Simulation summary

With GGA-PBE, we obtain for Ti₂HfCN₂ in No. 156 (+1.2% biaxial strain parallel to (0001)) a DOS near E_F (about ±0.2 eV) of 0.355 states/eV per atom.
Calculations on CsCl-type MgAu with GGA-PBE yield an elastic stiffness coefficient c44 of 49.61 GPa.
Calculations on layered lithium nickelate in No. 166 (+1.5% biaxial strain parallel to (0001)) with PW91 yield a magnetic moment per atom of 0.25 μ_B/atom.
Calculations on Mg₃Zn₅S₈ in No. 6 (-1% biaxial strain parallel to (100)) with r²SCAN yield an a-axis length of 6.789 Å, a b-axis length of 3.838 Å, a lattice parameter c of 12.55 Å, a crystallographic density D_x of 3.333 g/cm³, a mean nearest-neighbour distance of 2.343 Å and a d_min(Zn–first shell) of 2.319 Å.
Calculations on BaFe₂TiO₆ in No. 146 (uniaxially strained by +2% along [0001]) with GGA-PBE yield a largest local magnetic moment (spin contribution) of 3.523 μ_B and a harmonic average of the effective mass of holes over crystal directions of 1.734 m₀.
Calculations on Hf₅Zr₅Pt₆ in No. 38 with r²SCAN yield a DOS near E_F (about ±0.4 eV) of 0.813 states/eV per atom.
With PBE+D3(BJ), we obtain for Cs₂RbInF₆ in No. 225 (uniaxially strained by -3% along [111]) a computed lowest direct band-gap energy E_dir of 5.713 eV.
With rev-vdW-DF2, we obtain for Ti₃S₂Se₂Te₂ in No. 12 a crystallographic density D_x of 4.941 g/cm³, a mean nearest-neighbour distance of 2.527 Å, an a-axis length of 13.93 Å, a b-axis length of 3.532 Å, a lattice parameter c of 9.100 Å and a conventional-cell β of 111.2 deg.